First-principles data

With PBEsol, we obtain for the (10-10) surface of Hf2Co3Ge (P63/mmc) (4.3 Å film) a mean density of states in a window of roughly ±0.2 eV centred on E_F of 1.140 states/eV per atom.
With PBEsol, we obtain for a neutral Br vacancy (site 2 of 2) in Ag4Br3I (I-42m) (32-atom cell) (remark: doubtful) a total spin moment m_s of the cell of 0.029 Bohr magnetons and a maximum local spin moment of 0.002 Bohr magnetons.
With r2SCAN, we obtain for a tetragonal V5GaGe2(101) slab (No. 140) (4.3 Å slab) an average nearest-neighbor distance of 2.439 Å, a film thickness (nucleus to nucleus) of 2.794 Å and a shortest interatomic distance of 2.296 Å.
Calculations on a rhombohedral PtNi3(11-20) slab (No. 166) (7.8 Å slab) with HSE06 yield a mean density of states in a window of roughly ±0.2 eV centred on E_F of 0.273 states/eV per atom, a spin polarisation in the vicinity of the Fermi level of -11.91 % and a maximum local spin moment of 1.235 Bohr magnetons.
With r2SCAN, we obtain for cubic Ca2PdO4 (No. 227) (remark: doubtful: the cell is unstable against strain in DFT) a stiffness matrix element C11 of -1894 GPa, a stiffness matrix element C12 of 1121 GPa and a stiffness matrix element C44 of 17.68 GPa.
Calculations on an orthorhombic YB2C(100) slab (No. 55) (13.4 Å slab) with HSE06 yield a mean density of states in a window of roughly ±0.2 eV centred on E_F of 0.146 states/eV per atom.
Calculations on orthorhombic VB (No. 62) with r²SCAN-L yield a mean density of states in a window of roughly ±0.2 eV centred on E_F of 0.279 states/eV per atom.
With r2SCAN, we obtain for neutral antisite niobium on the aluminum sublattice (site 2 of 2) in D022 NbAl3 (No. 139) (36-site supercell, μ_Nb at the Nb-rich limit) a formation energy of 1.5 eV.
With PBEsol, we obtain for the (001) surface of Zr2VMnGe2 (P-4m2) (7.1 Å film) a magnetic moment per atom of 0.2 μB per atom.
With PET-MAD-S 1.6 (machine-learned potential), we obtain for monoclinic V8Mo3 (No. 12) a lowest optical phonon frequency at Γ (imaginary shown as negative) of 161.7 cm^-1.
With PBEsol+DMFT, we obtain for a two-dimensional crystal of monoclinic MnAlTe4 (No. 10) (N = 2 layers) a largest local d moment surviving at long times in the paramagnet of 3.228 Bohr magnetons and a maximum short-time (τ = 0) d-shell moment of 3.436 Bohr magnetons.
With r2SCAN, we obtain for the (11-20) surface of VW2CN2 (P-6m2) (7.1 Å film) an average nearest-neighbor distance of 2.050 Å, a film thickness (nucleus to nucleus) of 5.584 Å and a shortest interatomic distance of 1.918 Å.
Calculations on hexagonal PdAuAg6 (No. 187) with r²SCAN+SOC yield a mean density of states in a window of roughly ±0.4 eV centred on E_F of 0.251 states/eV per atom.
Calculations on the (11-20) surface of Y4RuCu2Zn (R-3m) (9.7 Å film) with r²SCAN+D3(BJ) yield a mean density of states in a window of roughly ±0.2 eV centred on E_F of 0.761 states/eV per atom.
With r²SCAN+rVV10, we obtain for a two-dimensional crystal of orthorhombic GeO (No. 31) (1L) an ionization energy of 6.1 eV.
With HSE12s, we obtain for a scheelite-type CsTcO4(100) slab (No. 88) (9.0 Å slab) a calculated direct band gap of 4.755 eV.